Simulation summary

scandium copper silicide (Sc$_3$Cu$_4$Si$_4$) (Immm), r²SCAN geometry, a < b < c setting by PBEsol + Boltzmann transport with a constant mean free path (remark: the same calculation in r2SCAN missed its lab check; so anisotropic that a polycrystal's value can lie far from the mean) -> Hall carrier density at 295 K from the absolute value of the average Hall coefficient 0.797 ×10²² cm⁻³, 295 K Hall mobility per nm of MFP 2.86 cm²/(V s)
As1 Sb3 Zr5 (P6$_3$/mcm), structure optimized with r2SCAN by r²SCAN + Boltzmann transport with a constant mean free path (remark: this method missed its lab check) -> Hall carrier density at 295 K from the absolute value of the average Hall coefficient 1.90 ×10²² cm⁻³, 295 K Hall mobility per nm of MFP 1.83 cm²/(V s)
hafnium cobalt phosphide (Hf$_2$CoP) (P2$_1$/m), structure optimized with r2SCAN, axes chosen so that c > a > b by HSE06 + Boltzmann transport with a constant mean free path (remark: the same calculation in r2SCAN missed its lab check) -> Hall carrier density at 295 K from the absolute value of the average Hall coefficient 13.2 ×10²² cm⁻³, 295 K Hall mobility per nm of MFP 0.296 cm²/(V s)
KAu4In6 (P-6m2), r2SCAN structure by HSE06 + Boltzmann transport with a constant mean free path (remark: the same calculation in r2SCAN missed its lab check) -> Hall carrier density at 295 K from the absolute value of the average Hall coefficient 1.39 ×10²² cm⁻³, 295 K Hall mobility per nm of MFP 2.55 cm²/(V s)
niobium arsenide (Nb$_7$As$_4$) (C2/m), r2SCAN-optimized geometry with lattice parameters b < c < a by r²SCAN + Boltzmann transport with a constant mean free path (remark: this method missed its lab check; the bands' parts of the mean Hall coefficient nearly cancel, so unequal scattering could change even its sign) -> Hall carrier density at 295 K from the absolute value of the average Hall coefficient 9.13 ×10²² cm⁻³, 295 K Hall mobility per nm of MFP 0.307 cm²/(V s)
yttrium platinum germanide (YPtGe) (Pnma), structure optimized with r2SCAN, axes chosen so that c > a > b by r²SCAN + Boltzmann transport with a constant mean free path (remark: this method missed its lab check; so anisotropic that a polycrystal's value can lie far from the mean) -> Hall carrier density at 295 K from the absolute value of the average Hall coefficient 2.80 ×10²² cm⁻³, 295 K Hall mobility per nm of MFP 1.28 cm²/(V s)
Pt2Sn3 (P63/mmc), r2SCAN structure by r²SCAN + Boltzmann transport with a constant mean free path (remark: this method missed its lab check; the bands' parts of the mean Hall coefficient nearly cancel, so unequal scattering could change even its sign; so anisotropic that a polycrystal's value can lie far from the mean) -> Hall carrier density at 295 K from the absolute value of the average Hall coefficient 27.9 ×10²² cm⁻³, 295 K Hall mobility per nm of MFP 0.150 cm²/(V s)
La$_2$NiGa$_{10}$ intermetallic (I4/mmm), structure optimized with r2SCAN by LAK + Boltzmann transport with a constant mean free path (remark: the same calculation in r2SCAN missed its lab check; so anisotropic that a polycrystal's value can lie far from the mean) -> Hall carrier density at 295 K from the absolute value of the average Hall coefficient 0.518 ×10²² cm⁻³, 295 K Hall mobility per nm of MFP 3.86 cm²/(V s)
Ba (Cmcm), crystal structure from r2SCAN, cell edges a, c, b in order of increasing length by LAK + Boltzmann transport with a constant mean free path (remark: the same calculation in r2SCAN missed its lab check; the structure isn't fully relaxed; the lattice has imaginary phonons at 295 K in one or more functionals) -> Hall carrier density at 295 K from the absolute value of the average Hall coefficient 0.558 ×10²² cm⁻³, 295 K Hall mobility per nm of MFP 3.35 cm²/(V s)
zirconium nickel phosphide (ZrNiP$_2$) (P4/nmm), structure optimized with r2SCAN by LAK + Boltzmann transport with a constant mean free path (remark: the same calculation in r2SCAN missed its lab check; so anisotropic that a polycrystal's value can lie far from the mean) -> Hall carrier density at 295 K from the absolute value of the average Hall coefficient 2.10 ×10²² cm⁻³, 295 K Hall mobility per nm of MFP 1.47 cm²/(V s)
CaMgPd intermetallic (Pnma), structure optimized with r2SCAN, axes chosen so that c > a > b by PBEsol + Boltzmann transport with a constant mean free path (remark: the same calculation in r2SCAN missed its lab check) -> Hall carrier density at 295 K from the absolute value of the average Hall coefficient 5.71 ×10²² cm⁻³, 295 K Hall mobility per nm of MFP 0.662 cm²/(V s)
A15 V$_3$Sb (Pm$\bar{3}$n), structure optimized with r2SCAN by HSE06 + Boltzmann transport with a constant mean free path (remark: the same calculation in r2SCAN missed its lab check; this method found a gap on its coarse mesh, which may be false) -> Hall carrier density at 295 K from the absolute value of the average Hall coefficient 0.513 ×10²² cm⁻³, 295 K Hall mobility per nm of MFP 2.61 cm²/(V s)
rhenium nitride (Re$_2$N) (P6$_3$/mmc), structure optimized with r2SCAN by PBEsol + Boltzmann transport with a constant mean free path (remark: the same calculation in r2SCAN missed its lab check) -> Hall carrier density at 295 K from the absolute value of the average Hall coefficient 8.79 ×10²² cm⁻³, 295 K Hall mobility per nm of MFP 0.695 cm²/(V s)
Hf2Al3 (Fdd2), r2SCAN structure, axes c < a < b by r²SCAN + spin-orbit coupling + Boltzmann transport with a constant mean free path (remark: the same calculation in r2SCAN missed its lab check) -> Hall carrier density at 295 K from the absolute value of the average Hall coefficient 1.40 ×10²² cm⁻³, 295 K Hall mobility per nm of MFP 2.37 cm²/(V s)
lithium calcium silicide (LiCa$_2$Si$_3$) (Pnnm), structure optimized with r2SCAN, axes chosen so that b > a > c by PBEsol + Boltzmann transport with a constant mean free path (remark: the same calculation in r2SCAN missed its lab check; so anisotropic that a polycrystal's value can lie far from the mean; numerically unsure, as it hardly conducts in one direction) -> Hall carrier density at 295 K from the absolute value of the average Hall coefficient 0.729 ×10²² cm⁻³
LuZn$_3$ intermetallic (Pnma), structure optimized with r2SCAN, axes chosen so that c > a > b by r²SCAN + Boltzmann transport with a constant mean free path (remark: this method missed its lab check) -> Hall carrier density at 295 K from the absolute value of the average Hall coefficient 2.14 ×10²² cm⁻³, 295 K Hall mobility per nm of MFP 1.80 cm²/(V s)
Y$_3$Pd$_2$ intermetallic (R$\bar{3}$), structure optimized with r2SCAN by LAK + Boltzmann transport with a constant mean free path (remark: the same calculation in r2SCAN missed its lab check; a lower, magnetic state may exist) -> Hall carrier density at 295 K from the absolute value of the average Hall coefficient 10.6 ×10²² cm⁻³, 295 K Hall mobility per nm of MFP 0.211 cm²/(V s)
Sr$_3$Tl$_5$ intermetallic (Cmcm), structure optimized with r2SCAN, axes chosen so that c > a > b by HSE06 + Boltzmann transport with a constant mean free path (remark: the same calculation in r2SCAN missed its lab check) -> Hall carrier density at 295 K from the absolute value of the average Hall coefficient 2.18 ×10²² cm⁻³, 295 K Hall mobility per nm of MFP 0.951 cm²/(V s)
nickel zinc germanide (Ni$_2$Zn$_3$Ge) (Fd$\bar{3}$m), structure optimized with r2SCAN by PBEsol + Boltzmann transport with a constant mean free path (remark: the same calculation in r2SCAN missed its lab check) -> Hall carrier density at 295 K from the absolute value of the average Hall coefficient 2.82 ×10²² cm⁻³, 295 K Hall mobility per nm of MFP 1.70 cm²/(V s)
LuAu$_4$ intermetallic (I4/m), structure optimized with r2SCAN by HSE06 + Boltzmann transport with a constant mean free path (remark: the same calculation in r2SCAN missed its lab check) -> Hall carrier density at 295 K from the absolute value of the average Hall coefficient 2.81 ×10²² cm⁻³, 295 K Hall mobility per nm of MFP 1.36 cm²/(V s)
La$_3$Tl$_5$ intermetallic (Cmcm), structure optimized with r2SCAN, axes chosen so that c > a > b by PBEsol + Boltzmann transport with a constant mean free path (remark: the same calculation in r2SCAN missed its lab check) -> Hall carrier density at 295 K from the absolute value of the average Hall coefficient 3.46 ×10²² cm⁻³, 295 K Hall mobility per nm of MFP 0.598 cm²/(V s)
iridium germanide (Ir$_3$Ge$_7$) (Im$\bar{3}$m), structure optimized with r2SCAN by PBEsol + Boltzmann transport with a constant mean free path (remark: the same calculation in r2SCAN missed its lab check) -> Hall carrier density at 295 K from the absolute value of the average Hall coefficient 0.0964 ×10²² cm⁻³, 295 K Hall mobility per nm of MFP 7.45 cm²/(V s)
Mg$_2$Ga intermetallic (P$\bar{6}$2c), structure optimized with r2SCAN by LAK + Boltzmann transport with a constant mean free path (remark: the same calculation in r2SCAN missed its lab check) -> Hall carrier density at 295 K from the absolute value of the average Hall coefficient 4.10 ×10²² cm⁻³, 295 K Hall mobility per nm of MFP 0.772 cm²/(V s)
thallium copper selenide (TlCuSe$_2$) (I$\bar{4}$2d), structure optimized with r2SCAN by LAK + Boltzmann transport with a constant mean free path (remark: the same calculation in r2SCAN missed its lab check; its Fermi surface is small, so slight doping could change this greatly; it has a gap, or nearly one, in some functional, so may be no metal) -> Hall carrier density at 295 K from the absolute value of the average Hall coefficient 0.00382 ×10²² cm⁻³, 295 K Hall mobility per nm of MFP 7.29 cm²/(V s)
cementite-type Pd$_3$P, structure optimized with r2SCAN, axes chosen so that b > a > c by r²SCAN + Boltzmann transport with a constant mean free path (remark: this method missed its lab check; the bands' parts of the mean Hall coefficient nearly cancel, so unequal scattering could change even its sign) -> Hall carrier density at 295 K from the absolute value of the average Hall coefficient 9.39 ×10²² cm⁻³, 295 K Hall mobility per nm of MFP 0.380 cm²/(V s)
calcium gold silicide (CaAu$_2$Si$_2$) (I4/mmm), structure optimized with r2SCAN by HSE06 + Boltzmann transport with a constant mean free path (remark: the same calculation in r2SCAN missed its lab check) -> Hall carrier density at 295 K from the absolute value of the average Hall coefficient 18.9 ×10²² cm⁻³, 295 K Hall mobility per nm of MFP 0.220 cm²/(V s)
BaAg$_5$ intermetallic (P6/mmm), structure optimized with r2SCAN by r²SCAN + Boltzmann transport with a constant mean free path (remark: this method missed its lab check; so anisotropic that a polycrystal's value can lie far from the mean) -> Hall carrier density at 295 K from the absolute value of the average Hall coefficient 2.04 ×10²² cm⁻³, 295 K Hall mobility per nm of MFP 2.11 cm²/(V s)
LaNiPO (P4/nmm), r2SCAN structure by r²SCAN + Boltzmann transport with a constant mean free path (remark: this method missed its lab check; the bands' parts of the mean Hall coefficient nearly cancel, so unequal scattering could change even its sign; so anisotropic that a polycrystal's value can lie far from the mean; numerically unsure, as it hardly conducts in one direction) -> Hall carrier density at 295 K from the absolute value of the average Hall coefficient 25.2 ×10²² cm⁻³
sodium tin sulfide (NaSnS$_2$) (R$\bar{3}$m), structure optimized with r2SCAN by HSE06 + Boltzmann transport with a constant mean free path (remark: the same calculation in r2SCAN missed its lab check; the lattice has imaginary phonons at 295 K in one or more functionals; so anisotropic that a polycrystal's value can lie far from the mean) -> Hall carrier density at 295 K from the absolute value of the average Hall coefficient 7.90 ×10²² cm⁻³, 295 K Hall mobility per nm of MFP 0.378 cm²/(V s)
BaRh2P2 (I4/mmm), r2SCAN structure by r²SCAN + Boltzmann transport with a constant mean free path (remark: this method missed its lab check) -> Hall carrier density at 295 K from the absolute value of the average Hall coefficient 5.16 ×10²² cm⁻³, 295 K Hall mobility per nm of MFP 0.887 cm²/(V s)
AlB2-type ZrB$_2$, structure optimized with r2SCAN by r²SCAN + spin-orbit coupling + Boltzmann transport with a constant mean free path (remark: the same calculation in r2SCAN missed its lab check) -> Hall carrier density at 295 K from the absolute value of the average Hall coefficient 0.367 ×10²² cm⁻³, 295 K Hall mobility per nm of MFP 7.38 cm²/(V s)
SrMg intermetallic (Pm$\bar{3}$m), structure optimized with r2SCAN by r²SCAN + Boltzmann transport with a constant mean free path (remark: this method missed its lab check) -> Hall carrier density at 295 K from the absolute value of the average Hall coefficient 5.81 ×10²² cm⁻³, 295 K Hall mobility per nm of MFP 0.751 cm²/(V s)